Computed values

r2SCAN gives intermetallic GdGaAl3 in I4mm, #107 a magnetic moment per atom of 1.45 μ_B/atom.

r2SCAN+SOC gives intermetallic Co2FeZn in P4/mmm, #123 a magnetic moment per atom of 1.53 μ_B/atom.

PBEsol gives intermetallic Zr2Fe in Cmcm, #63 a magnetic moment per atom of 0.03 μ_B/atom.

PBEsol+SOC predicts that Co5Al4Si (cobalt aluminum silicide) in P4/mmm, #123 has a magnetic moment per atom of 0.11 μ_B/atom.